Simulation summary

Q: What does TPSS give for Mg6Si2NF [Fm-3m, No. 225]?
A: The mean atomic volume is 15.8 A^3/atom.